Computed values

[DFT-r2SCAN] La2O3 (space group #191), N_O, under +2% of biaxial strain in the (0001) plane, 1 in 18: total spin moment ms of the cell = 1 μ_B, largest single-site spin moment (m_max) = 0.550 μ_B